Simulation summary

- NbWSe4 in No. 8: HSE06+D3(BJ) calculated electronic band gap 0.00 eV
- Ge5S2SeTe2 in No. 1, neutral Ge vacancy (site 4 of 5), 50-atom simulation cell: PBEsol maximum host-atom displacement 0.538 Å
- CaYPt4In2 in No. 187, (11-20) surface plane, 6.8 Å thick film: PET-OMat-S (machine-learned potential) specific surface energy 0.98 J m-2
- KRh2P2 in I4/mmm, (101) surface, 7.4 Å film: vdW-DF3-opt1 electron work function 4.59 eV
- PdNiTe in No. 62, (010) surface plane, 7.5 Å thick film: LDA electron work function 4.76 eV
- Mg3Lu3Ir2Au in P-62m: PBEsol formation enthalpy -0.65 eV atom⁻¹
- strontium dioxide in No. 63, Sr-site Mg, 25% Mg-doped: DD-r²SCANH calculated largest eigenvalue gap in the neighborhood of the Fermi level 7.410 eV, calculated HOMO-LUMO energy gap ΔEHL 7.410 eV
- SrCaGe in No. 157, Sr-site Zr, 1 in every 9 substituted: optPBE-vdW net spin magnetic moment per cell 1.927 Bohr magnetons, maximum spin magnetic moment on a single atom 0.735 Bohr magnetons
- YIn15P16 in No. 229: AM05 mean density of states in a window of roughly ±0.4 eV centred on EF 0.489 states/eV per atom
- SrZn2Sn2 in P21/m, (100) surface, 9.4 Å film: HSE06 (remark: doubtful) mean density of states in a window of roughly ±0.2 eV centred on EF 0.231 states/eV per atom
- Ni5Ge in No. 65, (010) surface plane, 10.4 Å thick film: PBEsol specific surface energy 2.70 J m-2
- Rh2Pt5 in No. 12, (001) surface plane, 6.1 Å thick film: PBEsol specific surface energy 2.44 J m-2
- In4AlPSb4 in No. 44: PBEsol (remark: without LO-TO splitting) ω_max(Γ) 325 cm^-1
- AgMnSe2 in No. 160: HISS (remark: not the ground state) calculated electronic band gap 0.00 eV
- La2Pd3Ga4Sn in No. 115, neutral Ga self-interstitial, supercell size: 30 atoms, reference: pure elements: PBEsol defect formation energy 0.96 eV
- NaAcTe2 in R-3m, neutral Li interstitial, 28-atom cell, from the pure elements: SCAN+rVV10 (remark: doubtful: it includes the strain energy of another functional's geometry) defect formation energy -0.04 eV